Simulation summary

At the r2SCAN+rVV10 level, one Mg atom on free-standing monolayer 1H-MoSe2 with one Se vacancy in the upper face (remark: not checked against measurements; assumes that the spin changes freely) shows a through-sheet diffusion barrier from above, starting at the landing site of 4.17 eV and an E_a for penetration of the sheet from below, from the landing site of 2.97 eV. According to r2SCAN+rVV10 on rev-vdW-DF2 geometries, one W atom on free-standing monolayer 1H-NbS2 with two S vacancies, one in each face and as close as they can be (remark: not checked against measurements; noisy, as this method makes the sheet falsely magnetic) has a through-plane migration barrier across the sheet from the landing site of 2.41 eV.